crystal, space group, system, method, remark, net spin within the atom's Voronoi cell [electrons]
monoclinic ZrO2, P21/c, "Ge on Zr's site next to Sc on Zr's site, charge 0, spin 1/2, about C1 symmetry, nucleus: Sc with 6 O at 2.05 to 2.28 Å, part of the defect, 2.85 Å from the atom with the most spin", r²SCAN on HSE06 geometries, "a lower, rearranged state exists", 0.003